DFT results

Calculations on Cd3Al on amorphous ZrO2 with r2SCAN meta-GGA (remark: a learned potential made the glass; this method failed a lab check: effective work function on HfO₂) yield an eWF of 3.697 eV.